Calculated properties

With r2SCAN+rVV10, we obtain for a self-trapped hole (STH) in BiSnBS<sub>4</sub> in No. 4 (remark: no self-trapped carrier was found) an E<sub>ST</sub> of 0.00 eV.

Calculations on a self-trapped hole (STH) in yttrium molybdate in No. 113 with r2SCAN meta-GGA yield an E<sub>ST</sub> of 0.69 eV, a level energy relative to the VBM (E − E<sub>VBM</sub>) of 1.63 eV, a lattice distortion energy of 0.94 eV and a migration barrier of 0.05 eV.

With r2SCAN+rVV10, we obtain for a small electron polaron in BiSiTe<sub>3</sub> in No. 162 (remark: no self-trapped carrier was found) an E<sub>ST</sub> of 0.00 eV.

Calculations on a small electron polaron in AgCu<sub>2</sub>AsS<sub>4</sub> in No. 121 with r2SCAN meta-GGA (remark: no self-trapped carrier was found) yield an E<sub>ST</sub> of 0.00 eV.